clean (001) surface of C54-TiSi$_2$, reaction HfCl4 → HfCl3* + Cl* at a full inhibitor layer of butanethiol (bound by BuSH → C4H9S* + H*; 5.1 per nm²), 1.57 nm² supercell by optB88-vdW//r2SCAN+rVV10 (remark: not checked against measurements; other bonds change too; the inhibitors move aside, over an unknown barrier; the slab has a lower form) -> reaction energy to the adsorbed products, relative to the separated reactants 1.27 eV
initially clean Ir(100) after adsorption of 20.4 H atoms per nm², reaction H(g) → H(surface), 1.18 nm² surface cell by RPBE//r2SCAN+rVV10 (remark: r2SCAN+rVV10 missed its lab check) -> average reaction energy from zero to this coverage -2.71 eV
[VO$_2$Cl(OH)]- (solvent: water), tetrahedral, spin multiplicity 1 by B3LYP-D4/C-PCM with no outer waters -> maximum harmonic frequency ω$_{max}$ 3769 cm⁻¹
reaction Hf(N(CH3)2)2* → Hf(N(CH3)2)* + N(CH3)2* on Si-terminated HfSi(210) (axes b < c < a) by rev-vdW-DF2 (remark: this method missed its lab check; the saddle has no imaginary mode on a rigid slab) -> activation energy from the adsorbed reactant 1.49 eV
SnO$_2$ (tin dioxide) (P4$_2$/mnm), [001](010) slip, glide plane in the 0.92 Å interlayer gap by LDA on r2SCAN geometries (remark: not checked against measurements) -> γ$_{us}$ (normal relaxation only) 3307 mJ/m²
gas-phase reaction MoOF4 + Si(OH)2(OSiH3)2 → MoO(OSi(OH)(OSiH3)2)F3 + HF, second reactant: a molecular model of a geminal silanol; surface modeled: silica by transition-state theory with Eckart tunneling on ωB97M-V//ωB97X-D3(BJ) (ωB97X-V for some structures) (remark: not checked against measurements) -> log₁₀ of the second-order rate constant (cm³ molecule⁻¹ s⁻¹) in the infinite-pressure limit at 100 °C -17.0, log₁₀ of the second-order rate constant (cm³ molecule⁻¹ s⁻¹) in the infinite-pressure limit at 200 °C -16.8, log₁₀ of the second-order rate constant (cm³ molecule⁻¹ s⁻¹) in the infinite-pressure limit at 300 °C -16.6, log₁₀ of the second-order rate constant (cm³ molecule⁻¹ s⁻¹) in the infinite-pressure limit at 400 °C -16.5
gas-phase dissociative ionization e⁻ + InMe(nPr) → InMe⁺ + nPr + 2 e⁻ by B2GP-PLYP-D3(BJ)//ωB97X-D3(BJ) (remark: not checked against measurements) -> thermodynamic threshold (T = 0 K) 8.18 eV
asymmetric Σ75 grain boundary (3 $\bar{4}$ 0)/(2 $\bar{1}$1 10) (52.2°) of Rh (fcc) with Cl at the interface, lowest-energy structure located, 3.69 solutes per nm² by LAK + Landauer transport (remark: the same calculation in r2SCAN missed its lab check on pure metals' clean boundaries; the solute changed the boundary's structure) -> ΔRA relative to the clean boundary 0.12 fΩ m², area-normalized resistance 0.522 fΩ m², mean reflection coefficient for electrons arriving from the (3 $\bar{4}$ 0) grain 55.2 %, mean reflection coefficient for electrons arriving from the (2 $\bar{1}$1 10) grain 54.8 %, Landauer conductance per unit cross-sectional area 1.053 ×10¹⁵ S/m²
quartz (silica) (P3$_2$21), P$_\text{Si}$–F$_\text{i}$ center, charge +1, spin 1/2, about C1 symmetry, nucleus: Si with 4 O at 1.62 to 1.88 Å and 1 F at 1.64 Å, 1.88 Å from the atom with the most spin by DD-PBE0 on HSE06 geometries (remark: HSE06, which gave the structure, may spread the hole too far) -> spin density integrated over the atom's Voronoi cell -0.011 electrons
Me2O adsorbed on hydroxylated α-Al2O3(0001), with 15.3 bridging OH per nm², molecularly adsorbed at 0.73 per nm² by r2SCAN+rVV10 -> O-H(surf)···O hydrogen bond length (shortest, H···O) 1.84 angstrom, largest change in C-O bond length on adsorption 0.010 angstrom
gaseous RhMe(CO)2, name: dicarbonyl(methyl)rhodium by ωB97M-V//ωB97X-D3(BJ) -> Rh 4d weight in the hole orbital created by vertical ionization 79 %, Rh 5s weight in the hole orbital created by vertical ionization 10 %, C 2p weight in the hole orbital created by vertical ionization 7 %, rms radius of the hole orbital for vertical ionization 1.2 angstrom
hydroxylated monoclinic ZrO2(-111), with 4.5 bridging OH per nm², surface Zr atom (bonded to 6 O, and to O of the adsorbate; 1.3 Å below the adsorbate-free surface's top heavy atom) beside the adsorbed product of the step O-HfCl3* + H2O → O-HfCl2(OH)* + HCl (earlier: HfCl4 binds at O-H and loses Cl as HCl), coverage 0.75 per nm² by PBEsol ΔSCF on r2SCAN+rVV10 geometries (remark: its lab check passed, but had no case like this; its calibration, in a metal, may not carry over; the product may have lower forms; less sure for a transition metal in a compound) -> zirconium 3d5/2 ionisation energy referred to the adsorbate-free surface's vacuum level after calibration against a single measured line 185.86 eV
the aqueous cleavage of the Ga-P bond of GaCl2(H2O)-PH2 (a cluster model of GaP) by water, 3 further explicit waters, in pure water, hydrolysis by LC-ωPBE-D3(BJ)/SMD//B3LYP-D4 (remark: this method missed its lab check; includes the metal's uptake of water; the metal may hold too few waters) -> ΔG(separated reactants → reactant complex) at 25 °C -7.5 kJ mol⁻¹, free energy of TS1 (H transfer) relative to isolated reactants at 25 °C 40.8 kJ mol⁻¹, G$_{rel}$ of the intermediate (bond retained, no new ligand but H₂O on the metal, T = 25 °C, isolated reactants as zero) 9.0 kJ mol⁻¹, Gibbs free energy of the product complex relative to the separated reactants at 25 °C -13.2 kJ mol⁻¹
amorphous In-Zn oxide (In:Zn = 1:3), O atom (bonded to 4 Zn; 3.00 Å from the defect) at interstitial H (charge -1; as H on metal; nearest metals Zn at 1.7 Å, Zn at 1.7 Å, Zn at 2.6 Å, In at 3.0 Å and Zn at 3.1 Å) by HSE06 on r2SCAN geometries (remark: such values missed their lab check; a learned potential made the glass; usually not the lowest form at this charge; includes a lasting rearrangement of the glass) -> nuclear quadrupole coupling constant C_Q of ¹⁷O 2.47 MHz
clean AlN(10$\bar{1}$0) surface, C atom (in C3H9Si; bonded to 3 H and Si; one of 2 alike) of the adsorbed product of the step SiMe3(NMe2) → SiMe3* + NMe2*, surface coverage 1.08 nm⁻² by PBEsol ΔSCF on r2SCAN+rVV10 geometries (remark: not checked against measurements; the product may have lower forms) -> C 1s core-level shift relative to C bonded to 3 H and one Si in gas-phase SiMe3(NMe2) -1.04 eV
dissociation of adsorbed BHOC(CH$_3$)(CHC(CH$_3$)(O)) into acac* and BH* on Co(0001), acac: acetylacetonate by RPBE//rev-vdW-DF2 (remark: not checked against measurements) -> ΔE of reaction with adsorbates at infinite separation 0.51 eV
the gas-phase ion-pair formation e⁻ + FeBr2(CO)4 → FeBr(CO)4⁺ + Br⁻ + e⁻ by ωB97M-V//ωB97X-D3(BJ) (remark: not checked against measurements; a ground state's spin is unsure) -> thermodynamic threshold (T = 0 K) 6.90 eV
Si2N2O (Cmc21), vacancy of N, charge 0, spin 1/2, about C1 symmetry, nucleus: N with 3 Si at 1.71 to 1.73 Å, 1.72 Å from the atom with the most spin by HSE06 (remark: a lower, rearranged state exists; the state is in doubt) -> atomic p spin population ρ$_p$ (PAW sphere) 0.020 electrons
4H-silicon carbide (P6$_3$mc), Zr$_\text{C}$, off-center Zr_C at the k site of the 4H polytype, q = +1, 1 unpaired electron, 1×10²⁰ defects cm⁻³, without phonon-carrier scattering, isotropic average by HSE06 (partly with r2SCAN force constants) + T-matrix and Boltzmann transport (remark: the same calculation in r2SCAN missed its lab check on dopants that give free carriers; the defect's scattering is probably a little low; leaves out scattering by the defect's spin or reorientation; from a small supercell, whose images affect the defect strongly) -> lattice thermal conductivity κ$_L$ at 200 K 226 W/(m·K), lattice thermal conductivity κ$_L$ at 400 K 106 W/(m·K), lattice thermal conductivity κ$_L$ at 600 K 74.8 W/(m·K)
gas-phase ion-pair dissociation e⁻ + HfF$_3$(NH$_3$) → HfF$_2$(NH$_3$)⁺ + F⁻ + e⁻ by CCSD(T)//ωB97X-D3(BJ) (remark: not checked against measurements) -> thermodynamic threshold (T = 0 K) 9.36 eV
am-HfO$_2$ with a surface OH concentration of 6.7 per nm², O atom (in ClMoO2; bonded to Mo, and to Hf of the surface) of the adsorbed product of the step O-H* + MoO2Cl2 → O-MoO2Cl* + HCl, surface coverage 0.84 nm⁻² by r2SCAN ΔSCF on r2SCAN+rVV10 geometries (remark: not checked against measurements; one small patch, and a learned potential made the glass; the product may have lower forms) -> O 1s core-electron binding energy shift (ΔCEBE) relative to O bound to Mo in an isolated MoO$_2$Cl$_2$ molecule -3.38 eV, O 1s XPS shift due to initial-state effects, relative to Mo-bound O in MoO$_2$Cl$_2$ vapor -2.15 eV, final-state contribution to the O 1s core-level shift relative to O bonded to Mo in gas-phase MoO$_2$Cl$_2$ -1.23 eV
bare Ru(0001) surface, C atom (in C5H5Ru; bonded to H, 2 C and Ru; one of 5 alike) of the adsorbed product of the step RuCp2 → Ru(C5H5)* + C5H5*, surface coverage 0.99 nm⁻² by r2SCAN ΔSCF on r2SCAN+rVV10 geometries (remark: not checked against measurements; the product may have lower forms) -> work-function-corrected C 1s BE shift (adsorbate-free surface Φ added) relative to C bonded to H, 2 C and Ru in gas-phase Ru(C5H5)2 -0.51 eV, initial-state part of the C 1s shift (relative to C bonded to H, 2 C and Ru in gaseous RuCp2, after adding the adsorbate-free surface's work function) 1.67 eV, final-state (screening) part of the C 1s shift (relative to C bonded to H, 2 C and Ru in gaseous RuCp2, after adding the adsorbate-free surface's work function) -2.18 eV
the reaction SiH2Cl* → SiHCl* + H* on Si-terminated NbSi2(10-12) by RPBE//rev-vdW-DF2 (remark: not checked against measurements) -> ΔE of reaction with adsorbates at infinite separation -0.46 eV
gas-phase reaction Ru(CO)3(tBu-dad) → Ru(CO)2(tBu-dad) + CO, tBu-dad: 1,4-di-tert-butyl-1,4-diazabutadiene by ωB97M(2)//PBE0-D3(BJ) (remark: this method missed its lab check; the functionals disagree widely; a ground state's spin is unsure) -> BDE_298 173.8 kJ mol⁻¹
N on O's site in a stack of orthorhombic Hf0.5Zr0.5O2 between TiN(111) electrodes, 1.4 Å from the electrode's outer plane at interface 2, at a site bonded to 2 Hf + 3 Ti, 6.3×10¹³ per cm² by LAK (remark: one site in one model; far spins add noise; not checked against measurements) -> defect formation energy at the electrode Fermi level, referenced to N$_2$ and O$_2$ molecules 2.11 eV
dissociation of an isolated MoFCl$_3$ molecule into MoFCl$_2$ and Cl⁻ upon capture of a free electron by CCSD(T)//ωB97X-D3(BJ) (remark: not checked against measurements) -> thermodynamic threshold (T = 0 K) -0.22 eV
gas-phase reaction MoOF4 + SiCl(OSiH3)3 → MoOClF3 + SiF(OSiH3)3, second reactant: a molecular model of a chloride; surface modeled: silica by transition-state theory with Eckart tunneling on ωB97M-V//ωB97X-D3(BJ) (remark: not checked against measurements) -> log₁₀ of the second-order rate constant (cm³ molecule⁻¹ s⁻¹) in the infinite-pressure limit at 100 °C -25.0, log₁₀ of the second-order rate constant (cm³ molecule⁻¹ s⁻¹) in the infinite-pressure limit at 200 °C -23.2, log₁₀ of the second-order rate constant (cm³ molecule⁻¹ s⁻¹) in the infinite-pressure limit at 300 °C -22.0, log₁₀ of the second-order rate constant (cm³ molecule⁻¹ s⁻¹) in the infinite-pressure limit at 400 °C -21.1
β-silicon nitride (P6$_3$/m), O$_\text{N}$, N site at Wyckoff position 2c (3-fold axis), q = -1 by PBEsol (remark: its small supercell probably lowers the symmetry) -> on-site IFC of O (softest axis) 6.4 eV/Å², on-site IFC of O (intermediate axis) 15.3 eV/Å², on-site spring constant k$_{max}$ of oxygen in the direction of greatest stiffness 45.5 eV/Å²
an O vacancy near the interface of amorphous Al2O3 on amorphous SiO2, 4.1 Å into the amorphous Al2O3 from interface 2, at a site bonded to 3 Al by TASK (remark: one site in one model; a metastable level in HSE06; includes a wider rearrangement of the stack; the carrier is trapped on other atoms nearby; not converged with the cell's size; an unsure charge correction; a lower structure may be missing; the same calculation in HSE06 missed its lab check) -> (+2/+1) charge transition level above the VBM of amorphous Al$_2$O$_3$ 3.30 eV
NiSi2, B step (close-packed, with a triangular microfacet) on the (111) surface, fluorite structure, unreconstructed, terrace ending in a whole Si-Ni-Si layer, one layer high, from the vicinal (553) surface with terraces 14.3 Å wide, lowest-energy edge termination in PBEsol at midway chemical potentials, whose least coordinated atom is Ni with 6 neighbours, stoichiometric by PBEsol (remark: rough, as it depends on the slab's thickness; such dipoles came out smaller than the few measured ones) -> step-induced dipole moment μ per edge repeat (μ > 0 lowers the work function) -0.141 D
amorphous multicomponent oxide with In, Ga and Zn cations in a mole ratio of 2:1:1, O atom (bonded to 2 In and 1 Ga at 1.83 to 2.16 Å) (the higher in coupling of 2 such), melt-quench model no. 5, without defects by r2SCAN with semicore states (remark: such values missed their lab check; a learned potential made the glass) -> nuclear quadrupole coupling constant C_Q of ¹⁷O 5.49 MHz
gas-phase dissociative ionization e⁻ + IrCp(CO)2 → Ir(CO)2 + Cp⁺ + 2 e⁻ by r2SCAN-D4//ωB97X-D3(BJ) (remark: not checked against measurements) -> thermodynamic threshold (T = 0 K) 12.27 eV